Task: estimate the optB88-vdW//rev-vdW-DF2 result for the dissociation of BH2OC(CF3)(CHC(CF3)(O))* into hfac* and BH2* on the Ir(211) surface (hfac: hexafluoroacetylacetonate) (remark: not checked against measurements; a bond is so stretched that an adsorbate may be little more than its pieces).
Answer: energy change of the surface reaction, each species adsorbed on its own -0.06 eV

Task: estimate the r2SCAN+rVV10 result for the added Ni atom (originally bonded to 3 Ni) carrying 1 PF3 on Ni(111) + adatom (1.30 nm² slab cell) (remark: a state may be metastable).
Answer: atomic charge of Ni from Bader analysis 0.07 e, net Bader charge of all ligands -0.04 e, Ni atom outward displacement 0.03 Å, shortest surface bond of the Ni atom 2.29 Å and number of bonds still linking the Ni atom to the surface 3

Q: What does transition-state theory on r2SCAN+rVV10 give for the reaction SiH2Cl2(g) → SiH2Cl* + Cl* (dissociative adsorption) at the two atoms of one dimer (bare Si and bare Si) on H/Si(001)-(2×1), H-covered everywhere but the reaction site (in-plane supercell area 2.36 nm²) (remark: this method missed its lab check on barriers)?
A: The log10(k/s⁻¹) from the adsorbed state at 800 °C is 11.6 and the log10(k/s⁻¹) from the adsorbed state at 1000 °C is 11.7.

Q: What does r2SCAN give for nitrogen substituting for oxygen in amorphous InGaZnO4 with a low density of 5.24 g/cm³ (charge -1, as a nitride ion, with N bonded to Ga at 1.79 Å, Ga at 1.84 Å, Zn at 1.88 Å) (remark: a learned potential made the glass)?
A: The highest harmonic vibrational frequency of the defect atoms (host fixed) is 859 cm-1 and the QTAIM charge of that N atom is -1.58 e.

Task: estimate the HSE06 result for an interstitial N2 molecule in amorphous In-Zn oxide (In:Zn = 2:1) (at a site beside a void where it rests at charge 0 as an N2 molecule, with N bonded to no metal, and N bonded to no metal, Fermi level at the conduction band minimum, against N2 gas) (remark: a learned potential made the glass; not checked against measurements; without dispersion; one site in one model; includes a lasting rearrangement of the glass).
Answer: energy of formation for charge state 0 1.88 eV

Task: estimate the HSE06 result for missing O atom near the interface of amorphous SiO2 with amorphous InGaZnO4, atomistic model 2 (within non-crystalline SiO2, 1.7 Å from interface no. 1) (remark: one site in one model; a metastable level; a nearby site is lower; a lower state of another sort isn't counted; includes a wider rearrangement of the stack; this method missed its lab check).
Answer: +2/+1 trap level above the valence band edge of amorphous InGaZnO4 2.61 eV and +1/0 trap level above the valence band edge of amorphous InGaZnO4 1.84 eV

Q: What does RPBE//rev-vdW-DF2 give for the reaction cyclo[C(CH2CH3)CH2CHCHCHCH]* → PhEt* + H* on Mo(111) (PhEt: ethylbenzene) (remark: not checked against measurements)?
A: The energy change of the surface reaction, each species adsorbed on its own is -0.31 eV.

Q: What does RPBE + defect scattering theory give for Cl on Si's site in OsSi (Pm-3m) (remark: not checked against measurements; may not be converged with the cell's size; spin-orbit coupling would change it)?
A: The specific residual resistivity (dilute limit) is 12.6 μΩ cm per at.%.

Q: What does rev-vdW-DF2 give for WO(C2H4)F3 on the (110) surface of tungsten?
A: The shortest W_ads–W_surf distance is 2.65 Å, the shortest interfacial C–W bond, adsorbate C to surface W is 2.28 Å, the shortest interfacial H–W bond, adsorbate H to surface W is 2.06 Å, the shortest interfacial F–W bond, adsorbate F to surface W is 2.08 Å, the shortest interfacial O–W bond, adsorbate O to surface W is 2.01 Å and the internal W-C bond length of the adsorbate is 2.25 Å.

Q: What does HSE06 give for La incorporated on the Zr sublattice in HfZrO4 (No. 2) (alloy with an ordered atomic arrangement) (remark: not checked against measurements)?
A: The q_max (stable charge states) is 1 e and the lower end of the stable charge-state range is -1 e.

Task: estimate the HSE06-D3(BJ)//r2SCAN+rVV10 result for the etch step (*O)2Si(CH3)2 + HF(g) + H2O(g) → (*O)2SiF(CH3) + CH4(g) + H2O(g) (HF replacing CH3, with H2O as the proton's relay) on amorphous SiO2 with 4.1 × 10¹⁴ Si-CH3 groups/cm² (reacting Si: initial d(Si-O) = 1.64, 1.65 Å, d(Si-C) = 1.84, 1.85 Å, 1.85 Å bond broken, 1.45 nm² supercell) (remark: r2SCAN+rVV10 missed its lab check on barriers; may include the release of crowding strain; one patch of a glass that a learned potential made; one site of one small amorphous model).
Answer: E_act (adsorbed reactants → TS) 2.20 eV, energy of the transition state with respect to the infinitely separated reactants 1.25 eV and energy barrier for the back reaction from the adsorbed product complex 3.24 eV

Task: estimate the binary-encounter-Bethe (BEB) theory on Hartree-Fock orbitals with an ωB97M-V threshold result for gaseous InClI (name: chloroiodoindium) (remark: not checked against measurements).
Answer: σ_ion (total, electron impact, 70 eV) 12.1 Å², σ_ion (total, electron impact, 100 eV) 11.4 Å², σ_ion (total, electron impact, 200 eV) 8.75 Å², σ_ion (total, electron impact, 500 eV) 5.09 Å² and σ_ion (total, electron impact, 1000 eV) 3.09 Å²

Task: estimate the optB88-vdW//r2SCAN+rVV10 result for the reaction [C11H19O2]* + Ru(tmm)(CO)3 → [C11H19O2]Ru(tmm)(CO)2* + CO (Ru(tmm)(CO)3 = tricarbonyl(trimethylenemethane)ruthenium) at a full inhibitor layer of 2,2,6,6-tetramethyl-3,5-heptanedione (enol) (bound by Hthd + NH2* → C11H19O2* + NH3; 1.7 per nm²), less one molecule per cell, on a-Si3N4 with 4.3 NH2/nm² and 4.3 NH/nm² (in-plane cell area 1.16 nm²) (remark: not checked against measurements; an unconfirmed saddle; its edge-sharing tetrahedra may be unusually reactive; one patch of a glass that a learned potential made; the reference layer relaxed to a lower form; the slab has a lower form).
Answer: energy of the transition state with respect to the separated reactants 1.20 eV and surface reaction barrier starting from the adsorbed state 2.15 eV

Task: estimate the rev-vdW-DF2 result for inward diffusion of F at the Si-terminated CoSi2(111) surface (the most weakly bound atom of an adsorbed layer of 4.0 F atoms/nm² (2 per cell), with the others left on the surface, from its most stable site on the surface to that up to 2.58 Å deep) (remark: not checked against measurements; the thin clean slab is slightly more stable with its upper planes slid).
Answer: overall energy barrier without zero-point correction 4.28 eV, ZPE correction to the activation energy -0.02 eV and pre-exponential factor k0 of the rate coefficient at 300 °C 1.3e+12 s⁻¹

Q: What does transition-state theory on rev-vdW-DF2//r2SCAN+rVV10 (no better than guessing on published processes) give for the initial uptake of SiCl4 with no inhibitor on bare Si(100), with buckled dimers (p(2×2)) versus amorphous Si3N4 with 4.3 NH2 and 4.3 NH per nm² (precursor supplied at 10 Pa) (remark: this method missed its lab check on sticking probabilities; first steps on ideal surfaces, not a film's selectivity; one patch of a glass that a learned potential made; the limits are for a further step that takes 1 s or no time; the slab has a lower form; this approach missed its lab check on selectivity; uptake on bare Si may be too low)?
A: The lower bound for the base-10 logarithm of the ratio of uptake rates on clean, unterminated Si versus Si3N4 at 600 °C is -1.9 and the upper limit of the log10 uptake rate ratio, bare Si vs. Si3N4, at 600 °C is -0.5.

Task: estimate the r2SCAN+rVV10 result for a W atom (bonded to 4 N) of gaseous bis(tert-butylimido)bis(dimethylamido)tungsten (W(NtBu)2(NMe2)2) (isolated-molecule calculation).
Answer: minimum bond distance r_min(W–N) 1.77 Å and maximum bond distance r_max(W–N) 1.97 Å